DFT results

CuOsO$_3$ in R$\bar{3}$ was studied in r²SCAN, where its calculated E$_{gap}$ equals 0.1 eV.

Within r²SCAN, B2 YCd is found to have a magnetic moment of 0.0 μ_B/atom.

NaLa2TaO6 in R-3 was studied in r²SCANh, where its calculated E$_{gap}$ equals 5.6 eV.

Within r²SCAN, Na$_2$CaAl$_6$ in P$\bar{3}$m1 is found to have a formation enthalpy of -0.1 eV atom⁻¹.